Calculated properties

Os<sub>2</sub>Al<sub>3</sub> [#139], Os on the Al site, crystallographic site with 2 equivalent positions per conventional cell, site point group 4/mmm (D_4h) / PBEsol + dilute-defect thermodynamics with r2SCAN vibrations (remark: not checked against measurements; uses lower magnetic states in which it wasn't relaxed) / base-10 logarithm of the equilibrium number of defects per lattice site at 400 °C in the stoichiometric compound -11.0 / log₁₀ of the thermal-equilibrium defect concentration per lattice site at 400 °C for an 0.2 at.% Al excess -19.4 / log₁₀ of the thermal-equilibrium defect concentration per lattice site at 400 °C for an 0.2 at.% Os excess -2.7
organosilicate glass (SiCOH) with one methyl group to three Si (modelled as Si30C10O55H30), reaction Si-CH3 + H2 → Si-H + CH4 of one molecule with one Si-CH3 bond, at one 1.83 Å bond picked as typical, with the attacked Si bonded to 3 O and 1 C, and the leaving C to 3 H and 1 Si at angles of 109°, 111° and 113° to the bond / r2SCAN+rVV10 (remark: the glass is a bond-switching model) / ΔE<sub>ZPE</sub> (free gas + empty glass → pre-reactive complex) 0.07 eV / ΔE<sub>ZPE</sub> for the reaction of the free gas with the empty glass, with the by-product removed to the gas phase 0.19 eV
Cu [Fm-3m], cleavage through a sheet of Se on Cu sites in the (111) plane, 4.52 Se per nm² or 1 per 4 primitive cells of the plane, neutral cell, cut between atomic planes 2.06 Å apart, with Se on the relaxed surface after cleaving / r2SCAN / Se Bader charge -0.55 e / d<sub>min</sub>(Se-Cu) 2.549 angstrom / height of selenium relative to the outermost substrate atom 0.76 angstrom
the gas-phase reaction MoO2Br2 + HOSiH2OSiH2OH → MoO2(OSiH2OSiH2OH)Br + HBr, second reactant: a molecular model of a pair of neighbouring silanols; surface modeled: silica / r2SCAN-D4//ωB97X-D3(BJ) (remark: not checked against measurements; the new group bends back onto the metal, which a surface may not allow) / reaction enthalpy ΔH<sub>r</sub> (298 K) -7.8 kJ/mol
amorphous Al<sub>2</sub>O<sub>3</sub> on an amorphous SiO<sub>2</sub> substrate, O atom (bonded to 2 Al at 1.71 to 1.76 Å with an angle of 128°; 3.6 Å from the defect's centre; 3.6 Å into the amorphous Al2O3 from the interface) at an O vacancy (charge -2; 4.4 Å into the amorphous Al2O3 from the interface) in a stack / PBEsol ΔSCF on HSE06 geometries (remark: atoms' shifts narrowly missed their lab check; one small model of the interface; includes a wider rearrangement of the stack) / O 1s CLS vs. mean BE inside defect-free a-Al<sub>2</sub>O<sub>3</sub> -2.28 eV / O 1s core-level shift in the initial-state approximation, relative to the average for atoms inside the amorphous Al<sub>2</sub>O<sub>3</sub> in the absence of the defect -2.03 eV / screening contribution to the O 1s binding-energy shift with respect to the average inside the a-Al<sub>2</sub>O<sub>3</sub> without the defect -0.25 eV
tetragonal P4mm KNbO<sub>3</sub>(001) ferroelectric capacitor with Ir(001) electrodes under short-circuit boundary conditions, 17 cation planes thick, ending in NbO2, fcc Ir strained to fit the film, abrupt single-domain model / PBEsol on r2SCAN+rVV10 geometries (remark: not checked against measurements; sensitive to the k-mesh; carriers spilled into the film in r2SCAN+rVV10, so barriers and fields reflect a pinned band edge, not the interface) / out-of-plane electric field E<sub>z</sub> inside the film (negative if antiparallel to P) -2.0 MV/cm
amorphous SiO<sub>2</sub> with 4.1×10¹⁴ OH/cm², reaction O-[C4H12NSi]* + HfCp2Me2 → O-Hf(C5H5)2Me* + [C4H12NSi]Me (HfCp2Me2 = bis(cyclopentadienyl)dimethylhafnium) at a full inhibitor layer of bis(dimethylamino)dimethylsilane (bound by SiMe2(NMe2)2 + H* → SiC4H12N* + C2H7N; 2.1 per nm²), surface cell area 1.45 nm², p = 10 Pa / transition-state theory on optB88-vdW//r2SCAN+rVV10 (remark: not checked against measurements; a higher saddle may lie on the way; from a constrained structure, not a true saddle; one patch of a glass that a learned potential made; the slab has a lower form; with estimated vibrations) / log10 of the surface reaction rate constant relative to the adsorbed state, k in s⁻¹, T = 250 °C -16.8
gas-phase dissociative ionization e⁻ + Hf(OtBu)4 → Hf(OtBu)3 + OtBu⁺ (rearranged) + 2 e⁻ / r2SCAN-D4//ωB97X-D3(BJ) (remark: not checked against measurements) / 0 K thermochemical threshold energy 10.94 eV
low-density a-InGaZnO<sub>4</sub> (ρ = 4.75 g/cm³), O atom (neighbours Ga at 1.93 Å (which has 5 O), In at 2.09 Å (5 O), In at 2.11 Å (6 O), In at 2.16 Å (6 O); 3.86 Å from the defect) at interstitial H (charge -1; as H on metal; nearest metals In at 1.9 Å, Zn at 1.9 Å, In at 2.3 Å, Ga at 3.1 Å and In at 3.3 Å) / LAK on r2SCAN geometries (remark: such values missed their lab check; a learned potential made the glass; usually not the lowest form at this charge; includes a lasting rearrangement of the glass) / ¹⁷O NMR quadrupolar coupling parameter C_Q -1.68 MHz / electric-field-gradient (EFG) asymmetry η 0.63
hydroxylated m-ZrO<sub>2</sub>(-111), bridging OH coverage 4.5 nm⁻², tricarbonyl(trimethylenemethane)ruthenium adsorbed on a full inhibitor layer of bis(dimethylamino)dimethylsilane (bound by SiMe2(NMe2)2 + H* → SiC4H12N* + C2H7N; 2.3 per nm²), less one molecule per cell,, surface cell area 1.33 nm², p = 10 Pa / transition-state theory on r2SCAN+rVV10 (remark: not checked against measurements; with estimated vibrations) / log10 θ<sub>mol</sub>,eq (fractional, non-reactive) at 250 °C -3.6
gaseous OsF3⁺, triplet, cation of: osmium trifluoride / ωB97M-V//ωB97X-D3(BJ) (remark: the singlet is spin-contaminated, so the true gap is probably about twice this) / singlet–triplet electronic energy gap (E<sub>S</sub> − E<sub>T</sub>) 0.41 eV
isolated slab of 5 cation layers cleaved from bulk Fm-3m fluorite CeO<sub>2</sub> parallel to (110), clean slab / r2SCAN+rVV10 (remark: not checked against measurements; the k-mesh can miss a band edge) / energy from the valence band maximum to the vacuum level (average of both surfaces) 5.03 eV / average electron affinity (EA) of the top and bottom surfaces 3.29 eV / calculated band gap (counting any surface states) 1.75 eV
tetragonal (P42/nmc) HfO2 with Ba on 3.12% of the cation sites and compensating vacancies on 1.56% of the O sites, clamped to the polar phase's (001) plane at -2% biaxial strain, in its own lowest orientation, one quasi-random Hf31BaO63 cell / LDA (remark: the same calculation in r2SCAN+rVV10 missed its lab check; the tetragonal cell is distorted, and is tetragonal only on average) / relative energy with respect to the ferroelectric Pca2_1 film 44.1 meV per formula unit
RhSi [#62], V_Si–O complex, O coordinated by 2 Si and 1 Rh, vacancy formation energy included, O referenced to O<sub>2</sub> gas and removed Si to elemental Si / PBEsol on rescaled r2SCAN geometries (remark: not checked against measurements) / energy of solution ΔE<sub>sol</sub> (ZPE not included) 1.84 eV / ZPE-corrected solution energy (ZPE from r2SCAN) 1.86 eV
initially clean Pt(111) after adsorption of 11.2 Br atoms per nm², removal of one surface atom as PtBr4(g), simulation cell with a 0.80 nm² cross-section parallel to the surface / RPBE//r2SCAN+rVV10 (remark: not checked against measurements; a rebuilt layer, which a real surface needn't reach; an upper bound; r2SCAN+rVV10's magnetism here may be an artefact) / E<sub>removal</sub> (easiest site found, any ligands from the surface) 0.84 eV
Nb [#229], unsupported Ø 1.73 nm nanowire with [111] axial orientation, made, longitudinal transport at 300 K, 37 atoms per period / PBEsol on rescaled r2SCAN geometries (remark: not checked against measurements; functionals differ widely on its moments; its moments gain little, and may vanish with more k-points; the k-mesh may miscount a channel) / Sharvin conductance 25.5 G₀ / area-normalized ballistic conductance 0.856 ×10¹⁵ S/m² / area-normalized ballistic conductance relative to bulk 0.446 / electrical conductivity normalized to the bulk value for the same constant relaxation time 0.246
non-crystalline In-Zn oxide of metal composition In:Zn = 1:1, O atom (bonded to 2 In and 2 Zn; 2.77 Å from the defect) at an O vacancy holding one H (charge -1; as H on metal; the missing O was bonded to 2 In and 1 Zn; nearest metals In at 1.6 Å, In at 1.8 Å, Zn at 2.3 Å, In at 3.2 Å and In at 3.3 Å) / HSE06 on r2SCAN geometries (remark: such values missed their lab check; a learned potential made the glass; the structure isn't a minimum in HSE06; it may ionize in a larger cell; metals trap two of the electrons, and in HSE06 such forms are almost never as stable as charge +1) / ¹⁷O NMR quadrupolar coupling parameter C_Q 2.88 MHz
polar orthorhombic (Pca21) Hf<sub>0.5</sub>Zr<sub>0.5</sub>O<sub>2</sub> with Bi on 12.5% of the cation sites and compensating vacancies on 3.12% of the O sites, no applied stress, one SQS realization with cell contents Hf<sub>14</sub>Zr<sub>14</sub>Bi<sub>4</sub>O<sub>62</sub> / PBEsol (remark: not checked against measurements) / calculated band gap (counting any defect levels) 2.52 eV
reaction CH<sub>2</sub>CCH* + O* → CHCCH* + OH* on the Ru(10-11) surface / harmonic transition-state theory on rev-vdW-DF2 (remark: this method missed its lab check on barriers) / 200 °C forward rate constant per site at unit coverages, log10(k/s⁻¹) -1.3 / 300 °C forward rate constant per site at unit coverages, log10(k/s⁻¹) 1.3 / 400 °C forward rate constant per site at unit coverages, log10(k/s⁻¹) 3.1 / 300 °C reverse rate constant per site at unit coverages, log10(k/s⁻¹) 2.2
reaction of adsorbed Al(CH<sub>3</sub>)<sub>3</sub>Cl with adsorbed MoCl<sub>4</sub> to form adsorbed Al(CH<sub>3</sub>)<sub>2</sub>Cl and Mo(CH<sub>3</sub>)Cl<sub>4</sub> on Mo(110) / harmonic transition-state theory on rev-vdW-DF2 (remark: this method missed its lab check on barriers; a pose with a barely broken bond is lower; only an estimate, as no saddle converged; a reactant or product has no intact minimum) / 200 °C forward rate constant per site at unit coverages, log10(k/s⁻¹) 13.0 / 300 °C forward rate constant per site at unit coverages, log10(k/s⁻¹) 13.1 / 400 °C forward rate constant per site at unit coverages, log10(k/s⁻¹) 13.1
aqueous cleavage of the B-O bond of B(OH)2-OSi(OH)3 (a cluster model of borosilicate glass) by HO2⁻ (keeping its O-O bond), associative pathway, 3 additional explicit waters, etchant concentration 1 mol/L / ωB97M-V/SMD//B3LYP-D4 (remark: this method missed its lab check) / Gibbs energy of activation at 25 °C taken as the largest increase from the reactants or any preceding minimum 49.6 kJ/mol / log10 of the per-bond transition state theory rate in s⁻¹ at 25 °C in 1 M etchant 4.1
SrPd<sub>2</sub>As<sub>2</sub> [#139], at the r2SCAN equilibrium geometry / r2SCAN with spin–orbit coupling + Boltzmann transport with a constant mean free path (remark: not checked against measurements) / orbital contribution to the transverse MR ratio (3-axis avg., B·λ = 100 T·nm) 0.57 % / orbital contribution to the transverse MR ratio (3-axis avg., B·λ = 1000 T·nm) 20 % / relative resistivity change from orbital motion in a longitudinal magnetic field, averaged over three axes at Bℓ = 100 T nm 0.19 % / relative resistivity change from orbital motion in a longitudinal magnetic field, averaged over three axes at Bℓ = 1000 T nm 8.3 %
amorphous In-Ga-Zn-O (In:Ga:Zn = 1:1:4), O atom (neighbours Ga at 1.81 Å (which has 3 O), Zn at 1.99 Å (5 O), In at 2.12 Å (5 O); 2.75 Å from the defect) at an O vacancy holding two H (charge 0; as two H on metals; the missing O was bonded to 1 Ga and 2 Zn; nearest metals Zn at 1.8 Å, Zn at 1.9 Å, Ga at 2.4 Å, Zn at 3.3 Å and Ga at 3.3 Å) / HSE06 ΔSCF on r2SCAN geometries (remark: not checked against measurements; a learned potential made the glass) / O 1s core-level binding energy shift relative to the O average in the defect-free film -0.39 eV
zincblende GaP [#216], C substitutional on P, charge state -1, free-carrier scattering neglected / r2SCAN + T-matrix and Boltzmann transport (remark: this method missed its lab check on dopants that give free carriers; the defect's scattering is probably a little low) / lattice thermal conductivity at room temperature for a defect concentration of 1 × 10¹⁷ cm⁻³ 104 W/mK / k<sub>L</sub> (300 K, defect conc. 1e18 cm⁻³) 103 W/mK / lattice thermal conductivity (LTC) with 1 × 10^19 defects/cm^3 at room temperature 100 W/mK / κ<sub>L</sub> at room temperature with 1 × 10²⁰ defects/cm³ 79.5 W/mK / lattice thermal conductivity κ<sub>L</sub> (300 K, 1e21 defects/cm³) 39.7 W/mK